## Ta1 Zn6 Zr2 (P6/mmm, no. 191)
r2SCAN meta-GGA results
mean Bader charge on zirconium atoms: 1.33 e
mean Bader charge on tantalum atoms: 0.86 e
mean Bader charge on zinc atoms: -0.59 e

## Tl2LaPuSe4 (P2/m)
r2SCAN+rVV10 results
mean Bader charge on thallium atoms: 0.56 e
mean Bader charge on lanthanum atoms: 1.82 e
mean Bader charge on plutonium atoms: 1.72 e
mean Bader charge on selenium atoms: -1.17 e

## Cu5 Ge2 S7 (C2, no. 5)
r2SCAN meta-GGA results
mean Bader charge on copper atoms: 0.58 e
mean Bader charge on germanium atoms: 1.32 e
mean Bader charge on sulfur atoms: -0.79 e

## Al10 Fe2 Sc1 (Cmcm, no. 63)
r2SCAN meta-GGA results
mean Bader charge on scandium atoms: 1.50 e
mean Bader charge on iron atoms: -4.52 e
mean Bader charge on aluminum atoms: 0.75 e

## C15H18O4S (P-1, no. 2)
r2SCAN+rVV10 results
mean Bader charge on carbon atoms: 0.17 e
mean Bader charge on hydrogen atoms: 0.06 e
mean Bader charge on oxygen atoms: -1.22 e
mean Bader charge on sulfur atoms: 1.39 e

## Ag2 Ca1 Zn10 (Fmmm, no. 69)
r2SCAN meta-GGA results
mean Bader charge on calcium atoms: 1.39 e
mean Bader charge on silver atoms: -0.44 e
mean Bader charge on zinc atoms: -0.05 e

## Bi2 Ge1 Ti8 (C2/m, no. 12)
r2SCAN meta-GGA results
mean Bader charge on titanium atoms: 0.55 e
mean Bader charge on germanium atoms: -1.61 e
mean Bader charge on bismuth atoms: -1.38 e

## Ag2 Ba1 F8 Zr1 (P2/m, no. 10)
r2SCAN meta-GGA results
mean Bader charge on silver atoms: 0.80 e
mean Bader charge on barium atoms: 1.73 e
mean Bader charge on zirconium atoms: 2.88 e
mean Bader charge on fluorine atoms: -0.78 e

## Na3 Pb2 S6 U1 (C2/m, no. 12)
r2SCAN meta-GGA results
mean Bader charge on sodium atoms: 0.87 e
mean Bader charge on lead atoms: 1.07 e
mean Bader charge on uranium atoms: 2.18 e
mean Bader charge on sulfur atoms: -1.16 e

## CaGa6 (P4/mmm)
r2SCAN meta-GGA results
mean Bader charge on calcium atoms: 1.38 e
mean Bader charge on gallium atoms: -0.23 e

## ordered Y3GeTe1.5S0.5 (C2/m, no. 12)
r2SCAN+rVV10 results
mean Bader charge on yttrium atoms: 1.72 e
mean Bader charge on germanium atoms: -2.16 e
mean Bader charge on tellurium atoms: -1.43 e
mean Bader charge on sulfur atoms: -1.67 e

## Co2 In9 Sr1 (P6/mmm, no. 191)
r2SCAN meta-GGA results
mean Bader charge on strontium atoms: 1.43 e
mean Bader charge on cobalt atoms: -0.54 e
mean Bader charge on indium atoms: -0.04 e

## Ba2 Br1 F1 O1 (P3m1, no. 156)
r2SCAN+rVV10 results
mean Bader charge on barium atoms: 1.55 e
mean Bader charge on oxygen atoms: -1.45 e
mean Bader charge on bromine atoms: -0.80 e
mean Bader charge on fluorine atoms: -0.85 e

## Hf2 In1 Mn2 (Cmmm, no. 65)
r2SCAN meta-GGA results
mean Bader charge on hafnium atoms: 1.07 e
mean Bader charge on manganese atoms: -0.68 e
mean Bader charge on indium atoms: -0.77 e

## Ba2 La1 O4 Sr1 (P2/m, no. 10)
r2SCAN meta-GGA results
mean Bader charge on barium atoms: 1.26 e
mean Bader charge on strontium atoms: 1.50 e
mean Bader charge on lanthanum atoms: 1.92 e
mean Bader charge on oxygen atoms: -1.49 e

## Ag1 Pt3 Y4 (R-3m, no. 166)
r2SCAN meta-GGA results
mean Bader charge on yttrium atoms: 1.72 e
mean Bader charge on platinum atoms: -1.95 e
mean Bader charge on silver atoms: -1.02 e

## As1 Bi2 Pd8 (C2/m, no. 12)
r2SCAN meta-GGA results
mean Bader charge on palladium atoms: -0.17 e
mean Bader charge on bismuth atoms: 0.58 e
mean Bader charge on arsenic atoms: 0.23 e

## Ca2 Cl7 Cs2 K1 (I4/mmm, no. 139)
r2SCAN+rVV10 results
mean Bader charge on cesium atoms: 0.87 e
mean Bader charge on potassium atoms: 0.91 e
mean Bader charge on calcium atoms: 1.58 e
mean Bader charge on chlorine atoms: -0.83 e

## Br2 Cl4 Rb2 W1 (I4/mmm, no. 139)
r2SCAN+U+rVV10 results
mean Bader charge on rubidium atoms: 0.87 e
mean Bader charge on tungsten atoms: 2.04 e
mean Bader charge on bromine atoms: -0.61 e
mean Bader charge on chlorine atoms: -0.64 e

## C12H12CdI2N2 (C2/c)
r2SCAN+rVV10 results
mean Bader charge on nitrogen atoms: -1.20 e
mean Bader charge on hydrogen atoms: 0.18 e
mean Bader charge on cadmium atoms: 1.01 e
mean Bader charge on carbon atoms: 0.03 e
mean Bader charge on iodine atoms: -0.58 e

## Ge2 Hf1 Zr2 (P4/mbm, no. 127)
r2SCAN meta-GGA results
mean Bader charge on hafnium atoms: 0.83 e
mean Bader charge on zirconium atoms: 1.24 e
mean Bader charge on germanium atoms: -1.66 e

## La2 Pd1 S5 Zr1 (Cmc21, no. 36)
r2SCAN meta-GGA results
mean Bader charge on lanthanum atoms: 1.89 e
mean Bader charge on palladium atoms: -0.04 e
mean Bader charge on zirconium atoms: 2.03 e
mean Bader charge on sulfur atoms: -1.15 e

## Rh5 Sc1 Zn4 (P4/mmm, no. 123)
r2SCAN meta-GGA results
mean Bader charge on scandium atoms: 1.54 e
mean Bader charge on rhodium atoms: -0.66 e
mean Bader charge on zinc atoms: 0.44 e

## Ag1 Ca1 O2 (Cmmm, no. 65)
r2SCAN meta-GGA results
mean Bader charge on silver atoms: 0.83 e
mean Bader charge on calcium atoms: 1.56 e
mean Bader charge on oxygen atoms: -1.20 e

## Sb1 Se6 Tl7 (R3, no. 146)
r2SCAN+rVV10 results
mean Bader charge on thallium atoms: 0.52 e
mean Bader charge on antimony atoms: 0.94 e
mean Bader charge on selenium atoms: -0.76 e

## ordered YTe0.25Se0.75 (P63/mmc, no. 194)
r2SCAN+rVV10 results
mean Bader charge on yttrium atoms: 1.65 e
mean Bader charge on tellurium atoms: -1.49 e
mean Bader charge on selenium atoms: -1.71 e

## HgIn2S4 (Fd-3m)
r2SCAN meta-GGA results
mean Bader charge on mercury atoms: 0.64 e
mean Bader charge on indium atoms: 1.46 e
mean Bader charge on sulfur atoms: -0.89 e

## yttrium monoxide (YO) (P-3m1, no. 164)
r2SCAN+rVV10 results
mean Bader charge on yttrium atoms: 1.84 e
mean Bader charge on oxygen atoms: -1.49 e

## Cd2 O6 Sb1 Sc1 (R3, no. 146)
r2SCAN meta-GGA results
mean Bader charge on cadmium atoms: 1.32 e
mean Bader charge on scandium atoms: 2.14 e
mean Bader charge on antimony atoms: 3.07 e
mean Bader charge on oxygen atoms: -1.31 e

## Ba3GdTiS6 (R-3c)
r2SCAN+rVV10 results
mean Bader charge on barium atoms: 1.48 e
mean Bader charge on gadolinium atoms: 1.85 e
mean Bader charge on titanium atoms: 1.73 e
mean Bader charge on sulfur atoms: -1.34 e

## Ca1 Ga6 Mg2 (P6/mmm, no. 191)
r2SCAN meta-GGA results
mean Bader charge on calcium atoms: 1.32 e
mean Bader charge on magnesium atoms: 1.55 e
mean Bader charge on gallium atoms: -0.73 e

## V4RuRh3 (Pmc21)
r2SCAN meta-GGA results
mean Bader charge on vanadium atoms: 1.08 e
mean Bader charge on ruthenium atoms: -1.01 e
mean Bader charge on rhodium atoms: -1.11 e